Computed values

compound; case; theory; remark; result
bare Ir(111); ordered monolayer of the thiol C6H5F9S (R-SH → RS* + ½ H2, R = 1H,1H,2H,2H-perfluorohexyl), 2.24 molecules per nm², 1 per cell; rev-vdW-DF2; "not checked against measurements; a thicker slab probably binds a little more strongly"; "per-molecule reaction energy ΔE_r (from the uncoated surface and gaseous reactant, ΔE_r < 0 favorable) -2.18 eV; area-normalised energy of reaction between the uncoated substrate and the vapour (negative when exothermic) -4.9 eV/nm²"
aqueous oxidation of the Si-H bond of SiH2(NH2)-H (a cluster model of hydrogen-rich nitride or polysilazane) by peracetic acid; 3 more waters included explicitly, 1 mol dm⁻³ etchant, oxidation proceeds stepwise; ωB97M-V/C-PCM//B3LYP-D4; "this method missed its lab check; probably overstates the barrier, as another protonated group would leave first"; "overall free-energy barrier ΔG‡ (25 °C, largest climb from the reactants or any earlier minimum) 70.9 kJ/mol; common logarithm of the transition-state theory (TST) rate per bond per second in 1 molar etchant at 25 °C 0.4"
initially bare 4H-SiC(11-20) slab + 14.9 Cl nm⁻²; reaction Cl(g) → Cl(surface), A = 1.07 nm² per surface cell; RPBE//r²SCAN+rVV10; "r2SCAN+rVV10 missed its lab check on metals; a rebuilt layer, which a real surface needn't reach"; integral reaction energy at this coverage, averaged from zero coverage -2.72 eV
single Ti adatom on one-layer WSe2; -; rev-vdW-DF2; "the same calculation in r2SCAN+rVV10 missed its lab check on barriers; a closer site of lower spin may have been missed"; surface migration energy by the hopping mechanism, easiest direction 0.403 eV